Computed values

- La6CO5 (C2/m), neutral O vacancy (site 3 of 3), 36-atom cell, from the pure elements: optB88-vdW (remark: doubtful: it includes the strain energy of another functional's geometry) formation energy 7.1 eV
- YScIrZn (F-43m, No. 216), (110) surface, film 4.7 angstroms in thickness: r²SCAN+SOC work function 3.1 eV
- Sn3PtS8 (P2/m), sheet, 1 layer: rev-vdW-DF2 ionization potential 6.6 eV
- Ga6Sn (P4/nbm, No. 125), (100) surface, film 8.6 angstroms in thickness: GGA-PBEsol surface energy 0.7 J/m2
- TiNb2CN2 (I4/mmm, No. 139): MACE-MPA-0 (machine-learned potential) shear modulus (Hill average) 95.83 GPa, Young's modulus (Hill average) 258.5 GPa, elastic constant C11 476.3 GPa, elastic constant C12 297.3 GPa, elastic constant C13 147.1 GPa, elastic constant C33 456.2 GPa
- Na4GaI5 (C2/m, No. 12), (100) surface, film 19.7 angstroms in thickness: MS1 ionization potential 5.2 eV
- scheelite-type yttrium orthovanadate (I41/a, No. 88), S-on-O substitution, 1/16 substitution: LDA computed widest gap near the Fermi level 1.651 eV, computed gap between filled and empty levels 1.651 eV [lab value: undoped YVO4 (I41/amd): optical gap 4.0 eV (absorption edge, approximate)]
- TiAuZn2 (F-43m, No. 216): PET-OMat-S (machine-learned potential) lowest optical phonon at the zone centre (negative if imaginary) 113.3 cm⁻¹
- ZrTi4Co (P4/mmm, No. 123), Ta-on-Zr substitution, 1/4 substitution: r²SCAN density of states within about 0.4 eV of the Fermi level 1.072 states/eV per atom, spin polarisation near the Fermi level 3.19 %, net spin moment of the cell 1.7 μB, largest spin moment on one atom 1.212 μB
- Fe2Al (I4/mmm), (100) surface, 5.7 Å film: HSE magnetic moment 1.9 μB/atom
- BaGaSbF (P4/nmm, No. 129), (101) surface, film 8.3 angstroms in thickness: r²SCAN electron affinity 3.4 eV
- CoNi2Zn (I4/mmm, No. 139): PBEsol+DMFT largest lasting moment of a d shell in the paramagnet 1.314 μB, largest instantaneous moment of a d shell 1.708 μB, mass enhancement of the quasiparticles 4.171
- MgLaCuP2 (P3m1, No. 156), In-on-Mg substitution, 1/6 substitution: r²SCAN substitution energy 1.7 eV
- NaBH3 (P-1, No. 2), neutral interstitial B, 60-atom simulation cell: HSE12s computed widest gap near the Fermi level 2.465 eV, computed gap between filled and empty levels 2.289 eV, net spin moment of the cell 1 μB, largest spin moment on one atom 0.073 μB
- KSmF4 (Pnma), (001) surface, 15.3 Å film: HSEsol computed band gap 5.4 eV
- ordered Ta0.5Nb0.5W3 (P4/mmm, No. 123), neutral Nb vacancy, supercell size: 32 atoms, reference: pure elements: MACE-MPA-0 (machine-learned potential) formation energy 4.1 eV